{"formula": "TiTaAl₆", "sg": "C2/m, monoclinic", "xc": "PET-OMAD-S (machine-learned potential)", "bulk modulus [GPa]": 112}
{"formula": "V2Mo2Ge3Si5", "sg": "Amm2", "xc": "MACE-MPA-0 (machine-learned potential)", "bulk modulus [GPa]": 193}
{"formula": "SnSi₃C₂Ge₂", "sg": "Cm, monoclinic", "xc": "PET-MAD-S 1.6 (machine-learned potential)", "remark": "doubtful: it relaxed to a cell whose proportions differ from the given one's by over 8%", "bulk modulus [GPa]": 110}
{"formula": "SnSi11", "sg": "C222", "xc": "PET-OMat-S (machine-learned potential)", "bulk modulus [GPa]": 90}
{"formula": "Cd₂SnGeO₆", "sg": "R3, rhombohedral", "xc": "PBEsol", "bulk modulus [GPa]": 169}
{"formula": "Bi2PbSnO6", "sg": "R-3", "xc": "SevenNet-l3i5 (machine-learned potential)", "bulk modulus [GPa]": 62}
{"formula": "2H-MoSe₂", "case": "under 1 GPa", "xc": "LDA", "bulk modulus [GPa]": 63, "lab value": "MoSe2 (P63/mmc) at ambient pressure: bulk modulus = 45.7 GPa"}
{"formula": "TiMoN₂", "sg": "Pmm2, orthorhombic", "xc": "PET-MAD-S 1.6 (machine-learned potential)", "bulk modulus [GPa]": 251}
{"formula": "In₄AuSb₅", "sg": "Cm, monoclinic", "xc": "PET-OMat-S (machine-learned potential)", "bulk modulus [GPa]": 39}
{"formula": "Cu₂InGaO₄", "sg": "P-3m1, trigonal", "xc": "PBE", "bulk modulus [GPa]": 130}
{"formula": "HfZr2O6", "sg": "C2", "xc": "PET-OMat-S (machine-learned potential)", "bulk modulus [GPa]": 30}
{"formula": "Li₄AsCl", "sg": "R-3m, rhombohedral", "xc": "PBEsol", "bulk modulus [GPa]": 21}
{"formula": "PtCd₂", "sg": "Fm-3m, cubic", "xc": "PBE", "bulk modulus [GPa]": 82}
{"formula": "InGa₃N₂As₂", "sg": "Amm2, orthorhombic", "xc": "PET-OMat-S (machine-learned potential)", "bulk modulus [GPa]": 84}
{"formula": "C15 HfZn₂", "xc": "r²SCAN+SOC", "bulk modulus [GPa]": 123}
{"formula": "HfTi₂V₃N₆", "sg": "C2/m, monoclinic", "xc": "PET-OMAD-S (machine-learned potential)", "bulk modulus [GPa]": 276}
{"formula": "YIn₃", "sg": "Pm-3m, cubic", "case": "in the YTl₃ lattice", "xc": "PBEsol", "bulk modulus [GPa]": 46}
{"formula": "ScIn3N4", "sg": "Pm-3m", "xc": "PET-OMAD-S (machine-learned potential)", "bulk modulus [GPa]": 183}
{"formula": "B2 RhAl", "sg": "Pm-3m, cubic", "xc": "MACE-MPA-0 (machine-learned potential)", "bulk modulus [GPa]": 204}
{"formula": "FeCo₃", "sg": "Pm-3m, cubic", "xc": "MEAM (force field)", "bulk modulus [GPa]": 212}
{"formula": "KLaTi2O6", "sg": "Amm2", "xc": "PBEsol", "bulk modulus [GPa]": 164}
{"formula": "Ag₃Cu₃Sn₂", "sg": "Amm2, orthorhombic", "xc": "SevenNet-0 (machine-learned potential)", "bulk modulus [GPa]": 91}
{"formula": "WVN₂", "sg": "P-3m1, trigonal", "xc": "SevenNet-0 (machine-learned potential)", "bulk modulus [GPa]": 374}
{"formula": "ScH2F", "sg": "P4/mmm", "xc": "PBEsol", "bulk modulus [GPa]": 58}